DFT results

reaction Al(CH3)2Cl* + CuCl* → Al(CH3)2Cl2* + Cu* on Al/Cu-terminated η2-CuAl(001) (axes b < c < a) by harmonic transition-state theory on RPBE//rev-vdW-DF2 => log10 of the forward rate constant in s⁻¹ (200 °C, per site at unit coverages) -0.5, log10 of the forward rate constant in s⁻¹ (300 °C, per site at unit coverages) 1.7, log10 of the forward rate constant in s⁻¹ (400 °C, per site at unit coverages) 3.2, log10 of the backward rate constant in s⁻¹ (300 °C, per site at unit coverages) 3.6
a-In–Ga–Zn–O with cation ratio In:Ga:Zn = 1:4:1, Zn atom (bonded to 4 O; 3.20 Å from the defect) at an O vacancy holding two H (charge 0; as two H on metals; the missing O was bonded to 3 Ga; nearest metals Ga at 2.1 Å, Ga at 2.3 Å, Ga at 2.9 Å, Zn at 3.0 Å and Ga at 3.2 Å) by HSE06 on r2SCAN geometries (remark: such values missed their lab check; a learned potential made the glass; includes a lasting rearrangement of the glass) => quadrupole coupling C_Q of ⁶⁷Zn -19.9 MHz